{"compound": "Fe2AlSi", "space_group": "P4/mmm", "system": "-3.6% biaxial strain in the (100) plane", "method": "DFT (PBEsol)", "remark": "without LO-TO splitting", "ω_max(Γ) [cm⁻¹]": 450}
{"compound": "ordered In0.375Ga0.625As", "space_group": "P3m1", "method": "r2SCAN meta-GGA", "remark": "without LO-TO splitting", "ω_max(Γ) [cm⁻¹]": 275}
{"compound": "Hf4GeC2S", "space_group": "P-6m2", "method": "DFT (PBEsol)", "remark": "without LO-TO splitting", "ω_max(Γ) [cm⁻¹]": 607}
{"compound": "PtS2Cl2", "space_group": "C2/m", "system": "+2.4% uniaxial strain along [010]", "method": "vdW-DF3-opt2", "remark": "without LO-TO splitting", "ω_max(Γ) [cm⁻¹]": 431}